First-principles data

At the r2SCAN ΔSCF on r2SCAN+rVV10 geometries level, a surface In atom (bonded to 3 O, and to C of the adsorbate; 0.5 Å below the adsorbate-free surface's top heavy atom) beside reacted ZnEt2 (split into C2H5Zn (on O) and C2H5 (on In)) on pristine surface of amorphous InGaZnO$_{4}$ (coverage 0.86 × 10¹⁴ cm⁻²) (remark: its lab check passed, but had no case like this; one small patch, and a learned potential made the glass; other products may be lower) shows an indium 3d5/2 core-electron binding energy shift (ΔCEBE) from the same level in the substrate of -0.20 eV, an In 3d5/2 CLS in the initial-state approximation, relative to the substrate peak of -0.26 eV and an In 3d5/2 final-state shift vs. the substrate line of 0.06 eV. At the HSE06 ΔSCF on r2SCAN+rVV10 geometries level, a surface In atom (bonded to 3 P, and to O of the adsorbate; 0.5 Å below the adsorbate-free surface's top heavy atom) beside intact adsorbed MeOH on clean InP(110) (coverage 0.68 × 10¹⁴ cm⁻²) (remark: its lab check passed, but had no case like this) shows an indium 3d5/2 core-electron binding energy shift (ΔCEBE) from the same level in the substrate of 0.13 eV. At the PBEsol ΔSCF on r2SCAN+rVV10 geometries level, an In atom (in C6H20InN3; bonded to 3 N, and to 2 O of the surface) of reacted In(NMe2)3 (turned into C6H20InN3 (with H2 from the slab, on O)) on hydroxylated α-cristobalite SiO$_{2}$(101) (single silanols, 4.9 OH/nm²) (coverage 0.61 × 10¹⁴ cm⁻²) (remark: not checked against measurements; other products may be lower) shows a core-level In 3d5/2 binding-energy shift (relative to In bonded to 3 N in gaseous In(NMe2)3) of 0.49 eV.